Calculated properties

compound & system & theory & remark & result \\
\hline
bare tungsten(110) & reaction Ru(EtCp)2 → C14H17Ru* + H* (by C-H scission; Ru(EtCp)2 = bis(ethylcyclopentadienyl)ruthenium) at a full inhibitor layer of butanal (bound by butanal → C4H7O* + ½ H2; 4.0 per nm²), less one molecule per cell,, cell footprint 1.48 nm² & r2SCAN+rVV10 & not checked against measurements & ΔE‡ relative to the separated reactants -0.31 eV; activation barrier relative to the adsorbed state 0.67 eV; TS energy on the inhibited surface relative to that on the uninhibited surface, each at its best site 3.71 eV; reaction energy with the products still adsorbed, referenced to the separated reactants -1.15 eV \\
amorphous SiO$_2$ surface bearing 4.1 OH groups per nm² & reaction O-[C3H9Si]* + Ir(acac)3 → O-Ir(acac)2* + [C3H9Si]acac (Ir(acac)3 = tris(acetylacetonato)iridium) at a full inhibitor layer of (dimethylamino)trimethylsilane (bound by SiMe3(NMe2) + H* → SiC3H9* + C2H7N; 2.8 per nm²), cell footprint 1.45 nm² & rev-vdW-DF2//r2SCAN+rVV10 & not checked against measurements; from a constrained structure, not a true saddle; one patch of a glass that a learned potential made; the slab has a lower form & ΔE‡ relative to the separated reactants 4.40 eV \\
amorphous Al$_2$O$_3$ surface bearing 7.2 OH groups per nm² & reaction [C2H3O2]* + WF6 → F* + [C2H3O2]WF5* at a full inhibitor layer of acetic acid (bound by AcOH + OH* → C2H3O2* + H2O; 5.4 per nm²), cell footprint 1.11 nm² & ωB97M-V//r2SCAN+rVV10 & not checked against measurements; an unconfirmed saddle; one patch of a glass that a learned potential made; other bonds change too; the reference layer relaxed to a lower form; the slab has a lower form & ΔE‡ relative to the separated reactants 0.88 eV; activation barrier relative to the adsorbed state 1.38 eV \\
bare Cu(111) & reaction Ru(EtCp)2 → C14H17Ru* + H* (by C-H scission; Ru(EtCp)2 = bis(ethylcyclopentadienyl)ruthenium) at a full inhibitor layer of ethanethiol (bound by EtSH → C2H5S* + ½ H2; 6.1 per nm²), less one molecule per cell,, 1.48 nm² cell & optB88-vdW//r2SCAN+rVV10 & not checked against measurements & ΔE‡ relative to the separated reactants 0.81 eV; activation barrier relative to the adsorbed state 1.82 eV; TS energy on the inhibited surface relative to that on the uninhibited surface, each at its best site 0.64 eV; reaction energy with the products still adsorbed, referenced to the separated reactants 0.37 eV \\
amorphous TiO$_2$ surface bearing 4.1 OH groups per nm² & reaction MoCl5 → MoCl4* + Cl* at a full inhibitor layer of butylphosphonic acid (bound by BuPO3H2 + OH* → PC4H10O3* + H2O; 3.4 per nm²), cell footprint 1.46 nm² & r2SCAN+rVV10 & not checked against measurements; a higher saddle may lie on the way; an unconfirmed saddle; one patch of a glass that a learned potential made & ΔE‡ relative to the separated reactants 0.60 eV; activation barrier relative to the adsorbed state 1.34 eV; TS energy on the inhibited surface relative to that on the uninhibited surface, each at its best site 2.01 eV \\
fluorosilicate glass (SiOF) with 7% F (modelled as Si36F8O68) & reaction Si-F + HBr → Si-Br + HF of one molecule with one Si-F bond, lowest found in a search over such bonds & PBE0-D3(BJ) on r2SCAN+rVV10 geometries & barely checked against measurements; the glass is a bond-switching model; probably about 0.2 eV too low, to judge by coupled cluster on molecules & TS energy (relative to the isolated molecule and bare glass) 1.43 eV \\
bare ruthenium(0001) & reaction HfCp2Cl2 → Hf(C5H5)2Cl* + Cl* (HfCp2Cl2 = dichlorobis(cyclopentadienyl)hafnium) at a full inhibitor layer of (dimethylamino)trimethylsilane (bound by SiMe3(NMe2) → SiC5H14N* + ½ H2; 1.9 per nm²), cell footprint 1.57 nm² & optB88-vdW//r2SCAN+rVV10 & not checked against measurements; an unconfirmed saddle; the inhibitors move aside, over an unknown barrier & ΔE‡ relative to the separated reactants 0.10 eV; activation barrier relative to the adsorbed state 0.81 eV; TS energy on the inhibited surface relative to that on the uninhibited surface, each at its best site 1.63 eV \\
a-SiCN:H with 21 at.% H (modeled as Si$_{46}$N$_{32}$C$_{26}$H$_{28}$) & reaction Si-N + HF → Si-F + H-N of one molecule with one Si-N bond, lowest value found among bonds of this type & r2SCAN on r2SCAN+rVV10 geometries & barely checked against measurements; the glass is a bond-switching model; this glass's gap and easiest reactions may be those of defects; probably about 0.2 eV too low, to judge by coupled cluster on molecules & TS energy (relative to the isolated molecule and bare glass) -0.10 eV \\
amorphous WO3 with 4.1 OH per nm² (a model of tungsten's native oxide) & reaction O-H* + Ru(tmm)(CO)3 → O-Ru(CO)3(tmm·H)* (Ru(tmm)(CO)3 = tricarbonyl(trimethylenemethane)ruthenium) at a full inhibitor layer of acetic acid (bound by AcOH + OH* → C2H3O2* + H2O; 3.4 per nm²), 1.46 nm² cell & r2SCAN+rVV10 & not checked against measurements; an unconfirmed saddle; one patch of a glass that a learned potential made & ΔE‡ relative to the separated reactants 0.74 eV; activation barrier relative to the adsorbed state 1.52 eV; TS energy on the inhibited surface relative to that on the uninhibited surface, each at its best site 0.52 eV \\
β-Si$_3$N$_4$(0001) with 6.0 × 10¹⁴ cm⁻² OH and 6.0 × 10¹⁴ cm⁻² NH & reaction O-[C4H12NSi]* + Hf(NMe2)4 → O-Hf(NMe2)3* + [C4H12NSi]NMe2 (Hf(NMe2)4 = tetrakis(dimethylamido)hafnium) at a full inhibitor layer of bis(dimethylamino)dimethylsilane (bound by SiMe2(NMe2)2 + H* → SiC4H12N* + C2H7N; 2.0 per nm²), less one molecule per cell,, cell footprint 1.50 nm² & ωB97M-V//r2SCAN+rVV10 & not checked against measurements; a structure isn't fully relaxed; from a constrained structure, not a true saddle; the slab has a lower form; the true top may be higher & ΔE‡ relative to the separated reactants 0.66 eV; activation barrier relative to the adsorbed state 1.86 eV \\
amorphous Si4O5N2 & reaction Si-O + NH3 → Si-NH2 + H-O of one molecule with one Si-O bond, at one 1.61 Å bond picked as typical, with the attacked Si bonded to 3 O and 1 N, and the leaving O to 2 Si at an angle of 149° to the bond & r2SCAN+rVV10 & barely checked against measurements; a learned potential made the glass; probably about 0.2 eV too low, to judge by coupled cluster on molecules & TS energy (relative to the isolated molecule and bare glass) 2.68 eV; reaction barrier measured from the molecule's most stable state beside the bond 2.44 eV \\
a-SiOₓ (x = 1.5, Si$_{44}$O$_{66}$ model) & reaction Si-Si + H2O → Si-OH + H-Si of one molecule with one Si-Si bond, cleaving one typical 2.31 Å bond, attacked Si center with 1 O and 3 Si ligands, leaving Si with 3 O and 1 Si, angles to the bond at the leaving atom 105°, 111° and 116° & PBE0-D3(BJ) on r2SCAN+rVV10 geometries & barely checked against measurements; the glass is a bond-switching model; other bonds change too; probably about 0.2 eV too low, to judge by coupled cluster on molecules & TS energy (relative to the isolated molecule and bare glass) 2.05 eV; reaction barrier measured from the molecule's most stable state beside the bond 2.59 eV \\
amorphous HfO$_2$ bearing 6.7 fluorine atoms per square nanometer & reaction F* + aniline → NHPh* + HF, cell footprint 1.19 nm² & rev-vdW-DF2//r2SCAN+rVV10 & r2SCAN+rVV10 missed its lab check on barriers; one patch of a glass that a learned potential made; the slab has a lower form & ΔE‡ relative to the separated reactants 0.83 eV \\
Cu2O(100) with 5.6 bridging OH per nm² (a model of copper's native oxide) & reaction [C2H5O]* + Ru(EtCp)2 → EtCp* + [C2H5O]Ru(EtCp) (Ru(EtCp)2 = bis(ethylcyclopentadienyl)ruthenium) at a full inhibitor layer of ethanol (bound by EtOH + OH* → C2H5O* + H2O; 5.6 per nm²), less one molecule per cell,, 1.43 nm² cell & rev-vdW-DF2//r2SCAN+rVV10 & not checked against measurements; from a constrained structure, not a true saddle & ΔE‡ relative to the separated reactants 4.27 eV; activation barrier relative to the adsorbed state 4.85 eV \\
bare TiN(100) slab & reaction Ru(dmbd)(CO)3 → Ru(CO)3* + dmbd* (Ru(dmbd)(CO)3 = tricarbonyl(2,3-dimethylbutadiene)ruthenium) at a full inhibitor layer of trimethoxy(propyl)silane (bound by Si(nPr)(OMe)3 → SiC5H13O2* + CH3O*; 1.7 per nm²), less one molecule per cell,, cell footprint 1.78 nm² & rev-vdW-DF2//r2SCAN+rVV10 & not checked against measurements; an unconfirmed saddle & ΔE‡ relative to the separated reactants -0.10 eV; activation barrier relative to the adsorbed state 1.07 eV; TS energy on the inhibited surface relative to that on the uninhibited surface, each at its best site 0.39 eV \\
amorphous Ta$_2$O$_5$ surface bearing 4.7 OH groups per nm² & reaction O-H* + HfCp(OMe)3 → O-Hf(C5H5)(OMe)2* + MeOH (HfCp(OMe)3 = (cyclopentadienyl)trimethoxohafnium), cell footprint 1.27 nm² & r2SCAN+rVV10 & this method missed its lab check on barriers; one patch of a glass that a learned potential made; the slab has a lower form & ΔE‡ relative to the separated reactants -1.74 eV \\